{"compound": "amorphous In-Ga oxide (In:Ga = 1:2)", "system": "O atom (bonded to 3 Ga; 3.19 Å from the defect) at an O vacancy holding one H (charge -1; as H on metal; the missing O was bonded to 2 In and 2 Ga; nearest metals Ga at 1.9 Å, Ga at 2.4 Å, In at 2.5 Å, In at 2.6 Å and In at 2.7 Å)", "method": "LAK on r2SCAN geometries", "remark": "such values missed their lab check; a learned potential made the glass; metals trap two of the electrons, and in HSE06 such forms are almost never as stable as charge +1; the sign means little, as η is near 1", "¹⁷O quadrupole coupling C_Q (eQV_zz/h) [MHz]": -4.55}
{"compound": "GaN", "system": "V_N–Sc_Ga pair, N↑ − N↓ equivalent to 1 μB at q = +2 and 0 μB at q = +1", "method": "r2SCAN + one-dimensional multiphonon theory with HSE06 coupling", "remark": "one charge would lose its carrier to a band; other routes probably dominate; such values missed their lab check badly, and real capture can be far faster", "σn (direct multiphonon, 300 K, q = +2) [cm²]": 1.2e-21}
{"compound": "gaseous c-C5F10", "system": "name: decafluorocyclopentane", "method": "r2SCAN-D4//ωB97X-D3(BJ)", "remark": "not checked against measurements", "VDE of the anion [eV]": 1.93}
{"compound": "free-standing ZrO2 slab (parent phase: tetragonal P42/nmc, orientation: (110), cation layers: 6)", "system": "Miller indices referred to a 3.6 × 3.6 × 5.2 Å cell, 2 H2O adsorbed per 26 Å² surface cell on each side", "method": "r2SCAN+rVV10", "remark": "not checked against measurements", "mean cation q_Bader (cation layer 1 from the surface, two-face average) [e]": 2.71, "mean cation q_Bader (cation layer 2 from the surface, two-face average) [e]": 2.68, "mean cation q_Bader (cation layer 3 from the surface, two-face average) [e]": 2.69}
{"compound": "hydroxylated α-cristobalite SiO2(101) (single silanols, 4.9 OH/nm²)", "system": "Hf atom (in Cl3HfMgO; bonded to O and 3 Cl) of the adsorbed product of the step Mg-O-H* + HfCl4 → Mg-O-HfCl3* + HCl (earlier: MgCp2 binds at O-H and loses Cp as CpH, then H2O replaces the grafted group's Cp with OH, releasing CpH), adsorption density 0.61 nm⁻²", "method": "r2SCAN ΔSCF on r2SCAN+rVV10 geometries", "remark": "its lab check passed, but had no case like this; its calibration, in a metal, may not carry over; the product may have lower forms; less sure for a transition metal in a compound", "Hf 4f7/2 binding energy (referenced to the vacuum level of the adsorbate-free surface, calibrated to one measured line) [eV]": 22.59}
{"compound": "OH-terminated amorphous HfO2 (6.7 OH nm⁻²)", "system": "C atom (bonded to 3 H and C) of intact adsorbed EtCOOH, adsorption density 0.84 nm⁻²", "method": "r2SCAN ΔSCF on r2SCAN+rVV10 geometries", "remark": "not checked against measurements; one small patch, and a learned potential made the glass", "core-level C 1s binding-energy shift (relative to C bonded to 3 H and C in gaseous EtCOOH) [eV]": -0.76, "initial-state part of the C 1s shift (relative to C bonded to 3 H and C in gaseous EtCOOH) [eV]": 0.49, "final-state (screening) part of the C 1s shift (relative to C bonded to 3 H and C in gaseous EtCOOH) [eV]": -1.25}
{"compound": "In2O3 in the amorphous state", "system": "O atom (bonded to 4 In at 2.10 to 2.26 Å), quenched sample no. 2, free of defects", "method": "LAK on r2SCAN geometries", "remark": "such values missed their lab check; a learned potential made the glass", "¹⁷O quadrupole coupling C_Q (eQV_zz/h) [MHz]": -2.08}
{"compound": "amorphous InGaZnO_x (In/Ga/Zn molar ratio 4/1/1)", "system": "Ga atom (bonded to 4 O; to 5 O without the defect; 2.18 Å from the defect) at an O vacancy holding one H (charge +1; as H on metal; the missing O was bonded to 3 In and 1 Ga; nearest metals In at 2.1 Å, Ga at 2.2 Å, In at 2.3 Å, In at 2.7 Å and Zn at 3.0 Å)", "method": "LAK on r2SCAN geometries", "remark": "such values missed their lab check; a learned potential made the glass", "⁷¹Ga quadrupolar coupling constant C_Q [MHz]": 33.6}
{"compound": "defect complex of N_O and F near the interface of amorphous Al2O3 on amorphous InGaZnO4", "system": "0.2 angstroms inside the InGaZnO4 (amorphous) from interface 1", "method": "TASK", "remark": "one site in one model; a metastable level in HSE06; the glass itself may hold the carrier; the same calculation in HSE06 missed its lab check", "thermodynamic transition level ε(-1/-2) relative to the valence band maximum of amorphous InGaZnO4 [eV]": 1.57}
{"compound": "beta-Ga2O3", "space_group": "C2/m", "system": "N on O's site next to a vacancy of Ga, charge -1, spin 1/2, on the Ga site with 4 O at a mean 1.84 Å and the O site with 3 Ga at a mean 1.87 Å, about C1 symmetry, nucleus: N with 1 O at 1.34 Å and 2 Ga at 1.93 to 2.12 Å, part of the defect and with the most spin", "method": "PBEsol on HSE06 geometries", "remark": "this charge is never the stable one", "isotropic hyperfine parameter A_iso of ¹⁴N [MHz]": 19.2, "axial part b of the ¹⁴N hyperfine interaction (A∥ = a_iso + 2b) [MHz]": 30.6, "¹⁴N nuclear quadrupole coupling constant [MHz]": -4.13, "local spin population from Voronoi analysis [electrons]": 0.601}
{"compound": "In-Zn-O in the amorphous phase (In:Zn at. ratio 1:2)", "system": "Zn atom (bonded to 4 O; 3.30 Å from the defect) at an O vacancy (charge 0; the missing O was bonded to 2 In and 3 Zn; nearest metals Zn at 2.0 Å, In at 2.0 Å, Zn at 2.1 Å, In at 2.2 Å and Zn at 2.5 Å)", "method": "r²SCAN", "remark": "not checked against measurements; a learned potential made the glass; it may ionize in a larger cell; with the core hole its sign may differ", "initial-state contribution to the Zn 1s binding energy shift from the average over Zn atoms in the defect-free film [eV]": -0.25, "initial-state ΔBE(Zn 1s) vs. the same atom without the defect [eV]": 0.08}
{"compound": "dissociation of adsorbed SiH2N(CH3)2 to adsorbed N(CH3)2 and SiH2 on Sc/Si-terminated ScSi(010) (c < a < b setting)", "method": "harmonic transition-state theory on optB88-vdW//rev-vdW-DF2", "remark": "the same calculation in rev-vdW-DF2 missed its lab check on barriers; the program warned about an electronic state; no saddle, as the path falls straight to the products", "log10 k_fwd (s⁻¹) at 200 °C": 10.6, "log10 k_fwd (s⁻¹) at 300 °C": 11.0, "log10 k_fwd (s⁻¹) at 400 °C": 11.2, "log₁₀(k_−1/s⁻¹), reverse step, per site with θ = 1 for each reacting adsorbate, T = 300 °C": 8.9}